Relaxed structures from a DFT study of Sc on Ga's site at the threading screw (c-type) dislocation in GaN (P63mc)

They can include metastable forms and reference structures, such as a clean host or a free molecule. Learned potentials proposed many of the starting structures, and made any amorphous part.

The defect in the dipole's cell (Ga335N336Sc, charge +2), relaxed in r2SCAN:
672
Lattice="17.5781 -19.2567 2.5678 20.6375 19.2567 -2.5087 0 0 10.3674" pbc="T T T"
N 15.381 13.298 -1.379
N 16.968 10.534 -1.335
N 23.314 10.562 -1.309
N 24.896 13.328 -1.295
N 20.14 10.552 -1.244
N 18.547 13.312 -1.185
N 21.722 13.323 -1.161
N 23.293 16.092 -0.989
Ga 13.753 8.7 -0.91
Ga 26.522 8.73 -0.899
N 20.117 16.083 -0.944
Ga 15.349 11.447 -0.791
Ga 15.35 5.953 -0.657
Ga 24.922 5.991 -0.689
Ga 16.945 8.702 -0.681
Ga 23.33 8.727 -0.674
Ga 24.925 11.474 -0.738
Ga 20.137 8.717 -0.6
Ga 18.538 11.458 -0.616
Ga 21.732 11.468 -0.599
Ga 16.938 14.203 -0.563
Ga 18.544 5.964 -0.511
Ga 21.732 5.981 -0.519
Ga 20.129 14.21 -0.457
Ga 23.32 14.218 -0.509
Ga 23.32 3.253 -0.352
Ga 16.958 3.215 -0.33
Ga 20.145 3.225 -0.282
N 4.256 3.234 -0.242
Ga 18.522 16.953 -0.234
Ga 21.704 16.962 -0.221
Ga 12.213 0.476 0.001
Ga 15.389 0.47 -0.017
Ga 18.568 0.471 0
Ga 21.738 0.482 0.013
Ga 24.868 0.535 -0.02
N 32.821 3.214 -0.004
N 7.5 3.224 0.075
Ga 2.634 2.286 0.238
N 9.306 0.32 0.279
Ga 23.379 -2.262 0.396
Ga 5.828 2.281 0.367
Ga 34.468 2.261 0.386
N 28.25 -3.161 0.524
Ga 13.832 -2.285 0.468
N 9.051 5.95 0.513
N 31.243 5.981 0.458
N 29.627 3.264 0.609
Ga 26.562 -2.233 0.662
Ga 31.272 2.283 0.668
N 10.619 8.705 0.705
N 29.658 8.734 0.722
Ga 24.978 -5.016 0.802
N 8.957 -3.152 0.77
N 10.732 3.215 0.824
Ga 32.88 5.029 0.84
N 7.431 -5.926 0.913
Ga 12.248 -5.035 0.893
Ga 10.652 -2.273 0.902
Ga 9.049 2.396 0.883
Ga 7.393 5.035 0.884
N 28.07 5.97 0.913
N 12.221 5.946 0.979
N 13.793 8.698 1.045
Ga 10.652 -7.774 1.129
Ga 26.566 -7.783 1.094
N 26.487 8.733 1.056
Ga 28.149 -5.007 1.215
N 31.391 -3.178 1.172
Ga 8.984 7.783 1.159
N 15.391 11.443 1.162
N 24.9 11.497 1.217
N 5.815 -3.166 1.316
N 26.529 3.162 1.323
Ga 29.728 5.06 1.299
N 15.374 5.923 1.3
N 24.912 5.95 1.267
N 16.966 8.689 1.272
N 23.317 8.719 1.28
N 18.553 11.466 1.337
Ga 9.065 -4.995 1.353
N 13.8 3.144 1.437
Ga 10.582 5.037 1.4
N 18.553 5.934 1.443
N 21.73 5.952 1.436
N 20.139 8.708 1.353
N 21.727 11.479 1.354
N 16.974 14.226 1.391
N 23.308 14.252 1.445
Ga 7.478 -7.774 1.488
Ga 29.739 -7.794 1.459
N 34.523 -3.174 1.528
N 28.476 0.438 1.534
Ga 12.164 7.792 1.544
Ga 28.115 7.809 1.531
N 20.137 14.237 1.497
Ga 29.754 -2.244 1.57
N 16.972 3.167 1.627
N 23.327 3.199 1.603
Ga 31.331 -5.052 1.705
N 7.175 -0.379 1.688
N 20.152 3.18 1.673
Ga 13.757 10.536 1.656
Ga 26.522 10.566 1.707
N 18.544 16.993 1.72
N 21.711 17.001 1.733
Ga 5.874 -5.038 1.782
N 4.169 -0.395 1.812
Ga 28.215 2.353 1.773
Ga 26.538 5.055 1.801
Ga 15.35 7.785 1.843
Ga 24.934 7.809 1.837
Ga 7.398 -2.276 1.891
N 1.027 -0.411 1.857
N 32.906 -0.389 1.878
N 36.075 -0.414 1.925
N 15.404 0.4 1.941
N 24.922 0.441 1.921
Ga 13.757 5.037 1.872
Ga 16.953 10.527 1.896
Ga 23.334 10.558 1.921
Ga 15.37 13.254 1.852
Ga 24.926 13.316 1.933
N 29.633 -0.276 2.006
N 12.242 0.319 1.965
N 18.579 0.419 1.956
N 21.758 0.425 1.968
Ga 18.547 7.792 1.996
Ga 21.738 7.807 1.995
Ga 20.141 10.547 1.987
Ga 18.543 13.285 2.045
Ga 12.225 2.253 2.053
Ga 16.953 5.044 2.096
Ga 23.335 5.069 2.076
Ga 21.733 13.299 2.068
Ga 4.245 -2.285 2.193
Ga 32.918 -2.306 2.172
N 2.624 2.348 2.193
Ga 20.146 5.052 2.157
Ga 23.317 16.053 2.239
N 15.4 -16.032 2.304
N 18.614 -16.025 2.253
N 17.011 -2.335 2.271
N 20.205 -2.328 2.26
Ga 8.781 0.358 2.309
Ga 15.384 2.294 2.314
Ga 24.921 2.326 2.263
N 34.444 2.338 2.345
N 5.813 2.37 2.316
Ga 20.126 16.039 2.285
N 13.828 -2.35 2.421
N 23.412 -2.32 2.353
Ga 18.564 2.301 2.392
Ga 21.747 2.309 2.389
N 17.004 -13.291 2.499
N 20.216 -13.288 2.512
N 18.611 -5.071 2.481
N 21.811 -5.063 2.537
N 13.796 -13.29 2.645
N 18.61 -10.55 2.603
N 17.01 -7.812 2.623
N 20.213 -7.808 2.616
N 15.414 -5.076 2.574
N 26.649 -2.305 2.648
Ga 2.601 0.46 2.595
Ga 5.706 0.469 2.601
N 31.234 2.403 2.64
N 23.429 -13.293 2.699
N 15.404 -10.551 2.676
N 21.818 -10.548 2.687
Ga 13.853 -0.454 2.746
Ga 17.002 -0.453 2.694
Ga 20.172 -0.447 2.699
Ga 23.358 -0.425 2.725
Ga 34.503 0.439 2.695
Ga 31.417 0.53 2.692
Ga 37.662 0.452 2.67
Ga 17.019 -16.975 2.803
N 13.81 -7.808 2.784
N 23.414 -7.8 2.762
N 12.222 -5.075 2.847
N 25.009 -5.046 2.755
Sc 26.715 -0.271 2.772
N 7.434 5.039 2.837
N 32.847 5.074 2.796
N 25.017 -10.55 2.924
N 12.205 -10.532 2.898
N 10.665 -2.363 2.872
N 8.98 2.226 2.852
N 26.602 -7.796 3.049
Ga 18.612 -3.203 2.973
Ga 21.799 -3.191 3.017
Ga 4.203 3.21 2.984
Ga 15.422 -14.227 3.121
Ga 18.61 -14.222 3.06
N 10.609 -7.767 3.086
Ga 15.441 -3.209 3.056
Ga 10.805 -0.499 3.081
N 9.033 7.763 3.117
Ga 21.794 -14.222 3.153
Ga 17.017 -11.471 3.232
Ga 20.203 -11.466 3.24
Ga 17.025 -5.961 3.196
Ga 20.206 -5.953 3.181
N 28.202 -5.059 3.172
Ga 25.002 -3.16 3.206
Ga 32.881 3.201 3.222
Ga 15.43 -8.718 3.333
Ga 18.613 -8.713 3.253
Ga 21.796 -8.708 3.326
Ga 23.388 -5.942 3.319
N 9.011 -4.979 3.316
Ga 12.294 -3.228 3.341
Ga 7.376 3.165 3.293
N 29.626 5.004 3.262
Ga 13.831 -11.467 3.378
Ga 23.385 -11.467 3.408
N 7.434 -7.751 3.446
N 29.785 -7.798 3.415
Ga 13.849 -5.968 3.371
N 10.63 4.973 3.363
Ga 24.973 -8.71 3.547
N 29.917 -2.472 3.507
N 12.205 7.756 3.502
N 28.068 7.786 3.487
Ga 12.241 -8.701 3.559
Ga 26.552 -5.951 3.623
N 13.791 10.531 3.611
Ga 10.657 -11.455 3.668
Ga 10.652 -5.934 3.716
N 31.412 -5.084 3.654
N 5.845 -4.977 3.74
Ga 28.177 -3.236 3.744
Ga 8.98 5.927 3.74
Ga 31.287 5.936 3.688
N 26.488 10.56 3.662
N 27.925 2.141 3.754
N 13.799 4.99 3.829
N 26.468 5.013 3.756
N 15.379 7.766 3.798
N 24.9 7.792 3.792
N 16.967 10.537 3.849
N 15.377 13.304 3.804
Ga 9.064 -8.693 3.89
Ga 28.148 -8.713 3.881
N 7.426 -2.16 3.852
Ga 29.608 3.172 3.862
N 18.555 7.78 3.948
N 21.727 7.792 3.948
Ga 10.573 8.7 3.933
Ga 29.701 8.715 3.949
N 20.139 10.552 3.94
N 23.314 10.558 3.875
N 24.894 13.326 3.889
Ga 9.065 -3.163 3.983
N 12.253 2.188 4.002
Ga 10.607 3.168 4.048
N 16.969 5.012 4.05
N 23.309 5.031 4.029
N 18.544 13.315 4
N 21.721 13.322 4.023
Ga 29.747 -5.974 4.053
Ga 7.476 -5.931 4.14
N 32.978 -2.27 4.12
N 4.252 -2.233 4.149
Ga 29.74 -0.689 4.126
N 20.142 5.025 4.11
Ga 28.103 5.965 4.142
N 24.871 2.254 4.224
Ga 12.163 5.942 4.208
N 20.112 16.084 4.241
N 23.29 16.091 4.195
N 15.386 2.248 4.268
N 18.559 2.264 4.346
N 21.727 2.271 4.343
Ga 13.754 8.701 4.274
Ga 26.521 8.724 4.285
Ga 31.385 -3.307 4.419
Ga 15.348 11.451 4.392
Ga 24.924 11.472 4.446
Ga 5.888 -3.179 4.544
N 2.642 0.5 4.548
N 5.839 0.535 4.531
Ga 26.501 3.22 4.543
Ga 15.351 5.954 4.528
Ga 24.925 5.976 4.495
Ga 16.945 8.704 4.502
Ga 23.331 8.722 4.509
N 16.969 -0.49 4.648
N 34.489 0.478 4.65
N 37.67 0.49 4.624
Ga 20.138 8.716 4.584
Ga 18.538 11.459 4.568
Ga 21.732 11.467 4.585
Ga 16.934 14.207 4.621
N 13.76 -0.501 4.701
N 20.151 -0.486 4.653
N 23.307 -0.487 4.684
N 31.299 0.403 4.658
Ga 13.76 3.21 4.665
Ga 18.545 5.964 4.672
Ga 21.734 5.976 4.666
Ga 20.127 14.21 4.727
Ga 23.319 14.218 4.674
N 17.008 -16.919 4.76
Ga 34.524 -3.234 4.756
N 26.399 -0.542 4.833
Ga 23.323 3.235 4.831
N 18.595 -3.228 4.928
Ga 7.476 -0.406 4.931
N 4.249 3.239 4.941
Ga 16.959 3.215 4.855
Ga 20.144 3.224 4.901
N 18.607 -14.177 5.014
N 15.385 -3.23 5.012
N 21.8 -3.227 4.974
N 10.427 -0.353 5.038
Ga 28.009 0.439 5.033
Ga 18.516 16.955 4.95
Ga 21.701 16.962 4.963
N 15.405 -14.183 5.076
N 21.807 -14.172 5.106
N 20.21 -5.967 5.136
Ga 1.053 -0.464 5.087
Ga 4.246 -0.454 5.051
Ga 32.895 -0.51 5.094
N 17.006 -11.444 5.186
N 20.211 -11.441 5.193
N 18.609 -8.705 5.206
N 17.002 -5.967 5.15
N 25.013 -3.23 5.167
Ga 36.087 -0.478 5.153
Ga 12.196 0.483 5.208
Ga 15.382 0.47 5.171
Ga 18.563 0.47 5.184
Ga 21.729 0.479 5.193
Ga 24.866 0.487 5.199
N 32.81 3.209 5.182
N 13.804 -11.445 5.333
N 15.403 -8.706 5.287
N 21.816 -8.709 5.28
N 13.791 -5.961 5.327
N 23.417 -5.968 5.276
N 12.155 -3.201 5.303
N 7.492 3.226 5.258
N 23.416 -11.458 5.363
N 9.24 0.416 5.404
Ga 2.63 2.287 5.421
Ga 15.421 -16.059 5.53
Ga 18.604 -16.05 5.481
N 12.197 -8.705 5.515
N 25.017 -8.72 5.504
Ga 17.004 -2.285 5.5
Ga 20.189 -2.282 5.487
N 10.605 -11.472 5.626
N 26.619 -5.959 5.583
Ga 23.374 -2.274 5.571
Ga 5.819 2.287 5.555
Ga 34.464 2.26 5.567
N 31.23 5.96 5.643
Ga 17.014 -13.302 5.728
Ga 20.196 -13.297 5.741
N 10.587 -5.937 5.674
Ga 18.608 -5.038 5.71
N 28.241 -3.172 5.705
Ga 13.82 -2.284 5.652
N 9.053 5.947 5.698
Ga 18.608 -10.546 5.833
N 9.019 -8.703 5.846
N 28.198 -8.728 5.838
Ga 20.203 -7.791 5.846
Ga 15.424 -5.04 5.804
Ga 21.793 -5.034 5.766
Ga 31.26 2.251 5.822
N 29.568 3.195 5.804
Ga 13.835 -13.301 5.872
Ga 23.381 -13.309 5.924
Ga 15.424 -10.548 5.906
Ga 21.795 -10.547 5.916
Ga 17.018 -7.793 5.854
Ga 26.54 -2.265 5.856
N 10.62 8.703 5.889
N 29.656 8.727 5.905
Ga 13.832 -7.794 6.014
Ga 23.387 -7.79 5.991
N 29.789 -5.954 6.01
Ga 24.971 -5.028 5.982
N 8.942 -3.148 5.958
N 10.735 3.214 6.02
Ga 32.875 5.022 6.024
Ga 12.238 -10.549 6.125
N 7.427 -5.928 6.095
Ga 12.24 -5.03 6.077
Ga 10.63 -2.268 6.116
Ga 9.041 2.395 6.076
Ga 7.391 5.036 6.068
N 28.062 5.961 6.095
Ga 24.978 -10.555 6.152
N 12.222 5.945 6.163
N 13.793 8.697 6.229
N 26.486 8.728 6.24
Ga 10.649 -7.776 6.313
Ga 26.565 -7.788 6.277
Ga 8.985 7.782 6.343
N 15.392 11.44 6.344
Ga 28.146 -5.014 6.394
N 31.364 -3.16 6.358
N 24.904 5.952 6.449
N 24.899 11.494 6.401
Ga 9.06 -4.997 6.539
N 5.812 -3.167 6.502
N 26.495 3.167 6.504
Ga 29.712 5.028 6.469
N 15.373 5.921 6.484
N 16.966 8.687 6.456
N 20.139 8.707 6.537
N 23.315 8.719 6.463
N 18.553 11.465 6.521
N 21.726 11.479 6.538
Ga 29.739 -7.795 6.643
N 13.799 3.137 6.625
Ga 10.584 5.037 6.59
N 18.553 5.933 6.627
N 21.73 5.947 6.62
N 16.974 14.227 6.574
N 23.308 14.251 6.629
Ga 7.476 -7.777 6.672
N 34.512 -3.167 6.714
Ga 12.165 7.791 6.729
Ga 28.115 7.803 6.714
N 20.137 14.237 6.68
Ga 29.711 -2.236 6.753
N 16.971 3.165 6.811
N 23.329 3.183 6.788
Ga 13.758 10.535 6.84
Ga 31.325 -5.044 6.883
N 7.163 -0.379 6.865
N 20.152 3.178 6.857
Ga 26.521 10.562 6.89
N 18.544 16.995 6.903
N 21.712 17.001 6.917
Ga 5.873 -5.038 6.965
N 1.022 -0.411 7.042
N 4.165 -0.393 7.001
N 28.243 0.368 6.958
Ga 28.132 2.321 7.007
Ga 26.528 5.056 6.977
Ga 15.35 7.784 7.026
Ga 24.93 7.809 7.02
Ga 15.373 13.249 7.036
Ga 7.39 -2.264 7.08
N 32.871 -0.373 7.067
N 36.065 -0.412 7.111
N 15.404 0.395 7.126
N 18.581 0.418 7.14
Ga 13.755 5.032 7.056
Ga 16.954 10.525 7.08
Ga 23.333 10.557 7.105
Ga 24.925 13.312 7.116
N 12.232 0.291 7.156
N 21.763 0.424 7.15
N 24.952 0.42 7.164
Ga 12.23 2.228 7.245
Ga 18.547 7.79 7.179
Ga 21.738 7.805 7.178
Ga 20.141 10.546 7.17
Ga 18.544 13.285 7.229
N 29.519 -0.291 7.285
Ga 16.953 5.042 7.28
Ga 20.146 5.051 7.341
Ga 23.335 5.061 7.256
Ga 21.732 13.299 7.252
N 18.611 -16.024 7.436
Ga 4.243 -2.285 7.376
N 20.205 -2.328 7.444
Ga 32.901 -2.296 7.352
N 2.621 2.349 7.377
Ga 23.318 16.052 7.422
N 15.397 -16.032 7.488
N 17.012 -2.337 7.454
N 23.409 -2.328 7.531
Ga 8.8 0.344 7.501
Ga 15.384 2.289 7.499
Ga 24.929 2.323 7.46
N 34.446 2.341 7.527
N 5.806 2.371 7.504
Ga 20.127 16.04 7.468
N 13.831 -2.363 7.603
Ga 18.564 2.299 7.576
Ga 21.747 2.307 7.573
N 17.002 -13.292 7.683
N 20.214 -13.286 7.696
N 18.611 -5.073 7.664
N 21.81 -5.066 7.721
N 13.791 -13.294 7.829
N 18.609 -10.551 7.787
N 17.01 -7.815 7.807
N 20.213 -7.809 7.8
N 15.416 -5.081 7.757
N 26.637 -2.341 7.831
Ga 2.598 0.46 7.779
Ga 5.714 0.468 7.784
N 31.237 2.424 7.818
N 23.428 -13.292 7.881
N 15.403 -10.555 7.859
N 21.817 -10.548 7.87
N 23.414 -7.802 7.946
N 25.008 -5.052 7.94
Ga 13.844 -0.464 7.925
Ga 17.002 -0.455 7.877
Ga 20.173 -0.448 7.883
Ga 23.345 -0.439 7.916
Ga 26.531 -0.436 7.945
Ga 34.488 0.443 7.877
Ga 37.656 0.452 7.854
Ga 31.378 0.552 7.878
Ga 17.017 -16.975 7.986
N 13.812 -7.818 7.967
N 12.23 -5.094 8.028
N 8.963 2.26 8.04
N 7.424 5.055 8.022
N 32.852 5.081 7.98
N 25.017 -10.552 8.108
N 12.2 -10.541 8.081
N 10.68 -2.425 8.072
Ga 18.608 -14.221 8.244
N 26.602 -7.799 8.233
Ga 15.444 -3.213 8.239
Ga 18.613 -3.204 8.157
Ga 21.796 -3.194 8.201
Ga 4.2 3.212 8.168
Ga 15.42 -14.228 8.305
Ga 21.792 -14.219 8.336
N 10.609 -7.776 8.27
Ga 10.716 -0.543 8.274
N 9.032 7.767 8.301
Ga 17.017 -11.472 8.416
Ga 20.202 -11.466 8.424
Ga 18.613 -8.714 8.437
Ga 17.027 -5.964 8.38
Ga 20.206 -5.955 8.365
N 28.198 -5.064 8.353
Ga 24.984 -3.176 8.397
Ga 32.89 3.207 8.402
N 29.644 5.052 8.426
Ga 15.431 -8.722 8.516
Ga 21.796 -8.709 8.509
Ga 23.385 -5.946 8.503
N 9.009 -4.999 8.498
Ga 12.307 -3.249 8.533
Ga 7.373 3.179 8.468
N 10.628 4.975 8.549
Ga 13.83 -11.471 8.561
Ga 23.384 -11.467 8.592
N 7.433 -7.758 8.629
N 29.785 -7.8 8.6
Ga 13.854 -5.979 8.554
Ga 12.24 -8.708 8.741
Ga 24.973 -8.713 8.731
N 29.916 -2.502 8.709
N 12.205 7.755 8.686
N 28.071 7.799 8.67
Ga 10.652 -11.466 8.85
Ga 26.551 -5.957 8.808
N 31.415 -5.093 8.832
N 13.791 10.53 8.795
N 26.489 10.565 8.846
Ga 10.656 -5.942 8.898
N 5.844 -4.985 8.923
Ga 28.164 -3.248 8.931
N 26.47 5.047 8.934
Ga 8.977 5.931 8.921
Ga 31.3 5.96 8.867
N 7.429 -2.184 9.037
N 27.991 2.298 8.957
Ga 29.675 3.246 9.037
N 13.797 4.989 9.013
N 15.378 7.765 8.981
N 24.899 7.802 8.975
Ga 9.063 -8.699 9.073
Ga 28.149 -8.715 9.065
N 18.555 7.779 9.132
N 21.727 7.796 9.131
Ga 10.572 8.701 9.116
Ga 29.705 8.723 9.133
Ga 29.747 -5.975 9.236
Ga 9.076 -3.183 9.156
N 12.24 2.18 9.191
Ga 10.568 3.15 9.192
N 16.968 5.012 9.234
N 23.308 5.043 9.21
Ga 7.475 -5.939 9.323
N 32.977 -2.267 9.3
N 4.255 -2.237 9.332
Ga 29.776 -0.732 9.306
N 20.142 5.026 9.294
Ga 28.112 5.981 9.324
N 24.882 2.299 9.409
Ga 12.159 5.939 9.39
N 15.384 2.248 9.452
N 18.56 2.264 9.53
N 21.732 2.274 9.527
Ga 31.401 -3.328 9.608
Ga 5.888 -3.189 9.724
N 2.649 0.499 9.732
N 5.868 0.521 9.722
Ga 26.502 3.277 9.736
N 16.977 -0.491 9.832
N 20.16 -0.483 9.836
N 34.482 0.481 9.83
N 37.67 0.49 9.808
Ga 13.754 3.208 9.844
N 17.007 -16.919 9.943
Ga 34.525 -3.233 9.939
N 13.777 -0.507 9.884
N 23.321 -0.482 9.861
N 26.462 -0.426 9.925
N 31.279 0.404 9.852
Ga 28.036 0.622 10.004
N 18.6 -3.227 10.112
Ga 7.51 -0.44 10.094
N 18.607 -14.176 10.198
N 15.394 -3.232 10.196
N 21.809 -3.221 10.158
Ga 4.256 -0.457 10.23
N 15.407 -14.182 10.26
N 21.805 -14.17 10.29
N 17.006 -5.967 10.334
N 20.214 -5.964 10.32
Ga 1.056 -0.464 10.269
Ga 32.895 -0.513 10.283
Ga 36.085 -0.476 10.335
N 10.498 -0.43 10.263
N 17.008 -11.444 10.37
N 20.211 -11.439 10.377
N 18.612 -8.704 10.39
N 25.029 -3.204 10.358
N 23.414 -11.451 10.546
N 13.807 -11.442 10.516
N 15.406 -8.706 10.47
N 21.818 -8.704 10.464
N 13.799 -5.965 10.511
N 23.424 -5.959 10.46
N 12.179 -3.217 10.495
Ga 15.423 -16.059 10.714
Ga 18.603 -16.05 10.665
N 12.201 -8.7 10.698
N 25.018 -8.716 10.687
Ga 17.009 -2.285 10.683
Ga 20.194 -2.28 10.671
N 10.612 -11.455 10.806
N 26.622 -5.952 10.767
Ga 17.015 -13.302 10.912
Ga 20.195 -13.295 10.925
N 10.592 -5.937 10.857
Ga 18.611 -5.036 10.894
Ga 18.609 -10.544 11.017
N 9.021 -8.698 11.029
N 28.197 -8.726 11.022
Ga 17.02 -7.792 11.038
Ga 20.205 -7.788 11.03
Ga 15.428 -5.04 10.987
Ga 21.797 -5.029 10.951
Ga 13.839 -13.298 11.056
Ga 23.376 -13.301 11.109
Ga 15.427 -10.547 11.09
Ga 21.794 -10.542 11.1
Ga 13.836 -7.793 11.198
Ga 23.39 -7.785 11.175
N 29.79 -5.952 11.193
Ga 24.978 -10.551 11.336
Ga 12.244 -10.541 11.308
